{"formula": "AlH₂(N(CH₃)₂) on the Al/Ru termination of RuAl(110)", "xc": "detailed balance with unit sticking on rev-vdW-DF2", "remark": "this method missed its lab check on binding energies", "desorption rate constant at 200 °C, log10(k/s⁻¹)": -23.6, "desorption rate constant at 300 °C, log10(k/s⁻¹)": -16.7, "desorption rate constant at 400 °C, log10(k/s⁻¹)": -11.8}
{"formula": "AlHCl₂ adsorbed on η2-CuAl(001) terminated by Al and Cu (axes b < c < a)", "xc": "detailed balance with unit sticking on optB88-vdW//rev-vdW-DF2", "remark": "the same calculation in rev-vdW-DF2 missed its lab check on binding energies", "desorption rate constant at 200 °C, log10(k/s⁻¹)": -5.2, "desorption rate constant at 300 °C, log10(k/s⁻¹)": -1.4, "desorption rate constant at 400 °C, log10(k/s⁻¹)": 1.2}
{"formula": "Al(MeCp)I2 adsorbed on Al-terminated D023-ZrAl3(110)", "xc": "detailed balance with unit sticking on rev-vdW-DF2", "remark": "this method missed its lab check on binding energies; some starts fell apart, so it may be short-lived", "desorption rate constant at 200 °C, log10(k/s⁻¹)": -8.0, "desorption rate constant at 300 °C, log10(k/s⁻¹)": -3.5, "desorption rate constant at 400 °C, log10(k/s⁻¹)": -0.4}
{"formula": "Al(dmap)(CH3)2 adsorbed on Al-terminated Ni2Al3(10-11)", "case": "dmap: 1-dimethylamino-2-propoxide", "xc": "detailed balance with unit sticking on rev-vdW-DF2", "remark": "this method missed its lab check on binding energies", "desorption rate constant at 200 °C, log10(k/s⁻¹)": 2.3, "desorption rate constant at 300 °C, log10(k/s⁻¹)": 5.0, "desorption rate constant at 400 °C, log10(k/s⁻¹)": 6.9}
{"formula": "SiCl₂/Rh(100)", "xc": "detailed balance with unit sticking on RPBE//rev-vdW-DF2", "remark": "the same calculation in rev-vdW-DF2 missed its lab check on binding energies; some starts fell apart, so it may be short-lived", "desorption rate constant at 200 °C, log10(k/s⁻¹)": -10.3, "desorption rate constant at 300 °C, log10(k/s⁻¹)": -5.6, "desorption rate constant at 400 °C, log10(k/s⁻¹)": -2.3}
{"formula": "SiClI₃ adsorbed on the Co/Si termination of CoSi₂(110)", "xc": "detailed balance with unit sticking on rev-vdW-DF2", "remark": "this method missed its lab check on binding energies", "desorption rate constant at 200 °C, log10(k/s⁻¹)": 5.7, "desorption rate constant at 300 °C, log10(k/s⁻¹)": 7.6, "desorption rate constant at 400 °C, log10(k/s⁻¹)": 9.0}
{"formula": "surface-bound Al(C₂H₅)₂Cl on aluminum-terminated NiAl(100)", "xc": "detailed balance with unit sticking on rev-vdW-DF2", "remark": "this method missed its lab check on binding energies; some starts fell apart, so it may be short-lived", "desorption rate constant at 200 °C, log10(k/s⁻¹)": -3.9, "desorption rate constant at 300 °C, log10(k/s⁻¹)": -0.2, "desorption rate constant at 400 °C, log10(k/s⁻¹)": 2.4}